Simulation summary

Cd2Ge2As3P [C2] was studied in HISS, where its directionally averaged hole effective mass (harmonic mean) equals 0.151 mₑ and its energy relative to the composition-weighted average of CdGeP2 and CdGeAs2 in their I-42d forms equals 3.118 meV per atom.
RbVOBr4 [C2] was studied in PBEsol (remark: doubtful), where its directionally averaged hole effective mass (harmonic mean) equals 3.556 mₑ.
Within HSE12s, Si6SnC2Ge3 [Fmm2] is found to have a directionally averaged hole effective mass (harmonic mean) of 0.396 mₑ, a modulus of rigidity (Hill average) of 63.27 GPa, a Hill-averaged Young's modulus of 157.3 GPa, a maximum phonon frequency at Γ (simulation cell) of 731.5 1/cm, an energy relative to the composition-weighted average of Si2CGe and Si2SnGe in their Fmm2 forms of 4.288 meV per atom and a ν_VRH of 0.243.
Ra2YPO6 [Fm-3m] was studied in BEEF-vdW (remark: doubtful), where its directionally averaged hole effective mass (harmonic mean) equals 2.143 mₑ.